DFT results

Tin-site aluminum (Al$_{Sn}$) in ordered Sn$_{0.25}$Si$_{0.75}$ in P3m1 (1 in 9) was studied in GGA-PBEsol, where its substitution energy equals -0.09 eV. Within GGA-PBE, Ga substituting for Cd (site 2 of 2) in Mg2CdZnO4 in Cm (1 in 4) is found to have a substitution energy of -0.59 eV. Selenium-site iodine (I$_{Se}$) (site 7 of 7) in ordered W$_{0.5}$Mo$_{0.5}$S$_{0.25}$Se$_{1.75}$ in Cm (1 in 14) was studied in DFT-LDA (remark: doubtful: it includes the strain energy of another functional's geometry), where its substitution energy equals 1.14 eV. Pb substituting for Mg in MgGa3 in P63/mmc (1 in 6) was studied in PET-MAD-S 1.6 (machine-learned potential) (remark: doubtful: it relaxed to a cell whose proportions differ from the given one's by over 8%), where its substitution energy equals 0.74 eV. Calcium-site silver (Ag$_{Ca}$) in MgCaF$_4$ in P4/mmm (1 in 4) was studied in GGA-PBEsol, where its substitution energy equals 9.18 eV. Tantalum-site vanadium in WTaSSe$_3$ in P3m1 (1 in 4) was studied in r2SCAN+D3(BJ)-ATM (remark: doubtful: it includes the strain energy of another functional's geometry), where its substitution energy equals 0.19 eV. Silicon-site indium (In$_{Si}$) (site 1 of 4) in Si$_6$C$_5$Ge in Pmm2 (1 in 24) was studied in r²SCAN, where its substitution energy equals 1.57 eV. Barium-site potassium (K$_{Ba}$) in TiNbBa$_2$O$_6$ in P4/mmm (1 in 6) was studied in SevenNet-l3i5 (machine-learned potential), where its substitution energy equals 1.40 eV. Gallium-site zinc (Zn$_{Ga}$) (site 2 of 2) in Al$_3$Ga$_2$InP$_6$ in Pm (1 in 4) was studied in PBE+D3(BJ) (remark: doubtful: it includes the strain energy of another functional's geometry), where its substitution energy equals 1.09 eV. As substituting for P in Na4HgP2 in R-3m (1 in 8) was studied in r²SCAN, where its substitution energy equals -0.18 eV. Within GGA-PBEsol, lithium-site zinc (Zn$_{Li}$) in Li$_2$O in R-3m (under +1.6% of biaxial strain in the (111) plane, 1 in 16) is found to have a substitution energy of 3.97 eV. Within GGA-PBEsol, nitrogen-site silicon (Si$_{N}$) in Ga$_4$PN$_3$ in P-43m (1 in 12) (remark: doubtful: it includes the strain energy of another functional's geometry) is found to have a substitution energy of 2.38 eV. Tantalum-site hafnium (Hf$_{Ta}$) in TaSi$_2$ in P3$_1$12 (1 in 9) was studied in SCAN (remark: doubtful: it includes the strain energy of another functional's geometry), where its substitution energy equals -0.20 eV. Within DFT-LDA, zirconium-site titanium (Ti$_{Zr}$) in rock-salt ZrC in Fm-3m (1 in 16) (remark: doubtful: it includes the strain energy of another functional's geometry) is found to have a substitution energy of 0.57 eV. Within GGA-PBEsol, ruthenium-site silver (Ag$_{Ru}$) in Heusler Ru$_2$AlTi in Fm-3m (1 in 16) is found to have a substitution energy of 0.53 eV. Within PET-OMat-S (machine-learned potential), silicon-site aluminum (Al$_{Si}$) in sinoite (Si$_2$N$_2$O) (1 in 12) is found to have a substitution energy of 0.60 eV. C substituting for B in Sc3BIn in R-3m (1 in 7) was studied in MACE-MPA-0 (machine-learned potential), where its substitution energy equals -1.38 eV. Within PBEsol+D3(BJ), aluminum-site zinc (Zn$_{Al}$) (6-fold site) in Al$_2$Ga$_2$SiO$_8$ in Cm (1 in 4) (remark: doubtful: it includes the strain energy of another functional's geometry) is found to have a substitution energy of 6.08 eV. Within revPBE, Fe substituting for Ir in fcc Ir in Fm-3m (1 in 27) (remark: doubtful: it includes the strain energy of another functional's geometry) is found to have a substitution energy of -0.20 eV. Carbon-site sulfur (S$_{C}$) in TiHf$_2$CN$_2$ in P3m1 (1 in 4) was studied in DFT-LDA (remark: doubtful: it includes the strain energy of another functional's geometry), where its substitution energy equals -0.02 eV. Sodium-site lead (Pb$_{Na}$) (site 2 of 3) in TaNa$_2$O$_3$ in C2/m (1 in 12) was studied in r²SCAN, where its substitution energy equals 4.88 eV. Within GGA-PBE, Cu substituting for Ru in RuNiAl2 in P4/mmm (1 in 8) is found to have a substitution energy of 0.94 eV. Within MACE-MPA-0 (machine-learned potential), carbon-site oxygen (O$_{C}$) (next to 6 Zr) in Al$_2$TaZr$_3$C$_2$ in P3m1 (1 in 8) is found to have a substitution energy of -3.21 eV. Within PET-OMat-S (machine-learned potential), Ti substituting for Sc in ScNi2 in Fd-3m (1 in 8) is found to have a substitution energy of 0.56 eV. Within MACE-MPA-0 (machine-learned potential), cadmium-site copper (Cu$_{Cd}$) in ordered Cd$_{0.5}$Hg$_{0.5}$S$_{0.5}$Te$_{0.5}$ in R3m (1 in 7) is found to have a substitution energy of 0.78 eV. Pt substituting for Ru in RuNiSi4 in P4/mmm (1 in 4) was studied in PET-OMat-S (machine-learned potential), where its substitution energy equals -0.53 eV. Within SevenNet-0+D3(BJ) (machine-learned potential), I substituting for Se in Sn2S3Se in Pmc21 (1 in 4) is found to have a substitution energy of -0.40 eV. Within PET-OMat-S+D3(BJ) (machine-learned potential), tungsten-site vanadium in ordered W$_{0.5}$Mo$_{0.5}$S$_2$ in P-6m2 (1 in 4) is found to have a substitution energy of -0.32 eV. Within DFT-LDA, chromium-site tin (Sn$_{Cr}$) in CrInO$_2$Cl$_2$ in Pmm2 (1 in 4) (remark: doubtful: it includes the strain energy of another functional's geometry) is found to have a substitution energy of 1.31 eV. Within SevenNet-0 (machine-learned potential), phosphorus-site oxygen (O$_{P}$) (site 2 of 3) in AlIn$_5$P$_6$ in P-4m2 (1 in 12) is found to have a substitution energy of -1.01 eV. I substituting for S (next to 3 Mo) in TaMoS4 in P-6m2 (1 in 36) was studied in PBE+D3(BJ), where its substitution energy equals 0.85 eV. Within GGA-PBE, As substituting for Ge in A15 Nb3Ge in Pm-3n (1 in 8) is found to have a substitution energy of -0.29 eV.